Calculated properties

At the r2SCAN+rVV10 level, a surface Mo atom (bonded to 10 Mo, and to C of the adsorbate; level with the adsorbate-free surface's top heavy atom) beside intact adsorbed HCOOH on clean Mo(110) surface (coverage 0.89 per nm²) shows a shortest bond length Mo-Mo of 2.66 Å, a longest bond length Mo-Mo of 3.30 Å and a bond length Mo-C (to the adsorbate) of 2.20 Å.